Crystal	Symmetry	Theory	Result
Pb6SSe2Te3	C2	PET-OMAD-S (machine-learned potential)	Voigt–Reuss–Hill shear modulus 20.19 GPa; Young's modulus (Voigt–Reuss–Hill average) 52.63 GPa
NbWTiC2	No. 160	PET-OMat-S (machine-learned potential)	Voigt–Reuss–Hill shear modulus 128.1 GPa; Young's modulus (Voigt–Reuss–Hill average) 324.4 GPa; single-crystal elastic constant C11 426.6 GPa; single-crystal elastic constant C12 112.6 GPa; single-crystal elastic constant C13 150.7 GPa; single-crystal elastic constant C33 401.5 GPa
AuAgS	No. 63	SevenNet-0 (machine-learned potential)	Voigt–Reuss–Hill shear modulus 8.65 GPa; Young's modulus (Voigt–Reuss–Hill average) 23.86 GPa; Poisson's ratio (Voigt–Reuss–Hill average) 0.380; vL (polycrystal) 2.300 km/s; S-wave velocity of the polycrystalline material 1.013 km/s; Debye temperature derived from elastic moduli 121.2 K
NbW3Ta2	No. 35	MACE-MPA-0 (machine-learned potential)	Voigt–Reuss–Hill shear modulus 85.49 GPa; Young's modulus (Voigt–Reuss–Hill average) 231.6 GPa; Poisson's ratio (Voigt–Reuss–Hill average) 0.355; vL (polycrystal) 4.835 km/s; S-wave velocity of the polycrystalline material 2.295 km/s; Debye temperature derived from elastic moduli 298.0 K
PbO	No. 129	rVV10	Voigt–Reuss–Hill shear modulus 12.48 GPa; Young's modulus (Voigt–Reuss–Hill average) 33.17 GPa; single-crystal elastic constant C11 66.54 GPa; single-crystal elastic constant C12 64.89 GPa; single-crystal elastic constant C13 19.39 GPa
Ga2Cu3Ag3	No. 187	MACE-MPA-0 (machine-learned potential)	Voigt–Reuss–Hill shear modulus 27.76 GPa; Young's modulus (Voigt–Reuss–Hill average) 76.11 GPa; single-crystal elastic constant C11 128.7 GPa; single-crystal elastic constant C12 78.10 GPa; single-crystal elastic constant C13 79.86 GPa; single-crystal elastic constant C33 152.3 GPa
SnSi2C3	No. 156	PET-OMat-S (machine-learned potential)	Voigt–Reuss–Hill shear modulus 130.1 GPa; Young's modulus (Voigt–Reuss–Hill average) 310.6 GPa; single-crystal elastic constant C11 352.2 GPa; single-crystal elastic constant C12 72.81 GPa; single-crystal elastic constant C13 63.66 GPa; single-crystal elastic constant C33 417.3 GPa
Hg5SSe4	No. 119	PET-OMAD-S (machine-learned potential)	Voigt–Reuss–Hill shear modulus 13.55 GPa; Young's modulus (Voigt–Reuss–Hill average) 37.35 GPa; single-crystal elastic constant C11 75.66 GPa; single-crystal elastic constant C12 31.72 GPa; single-crystal elastic constant C13 46.58 GPa; single-crystal elastic constant C33 59.73 GPa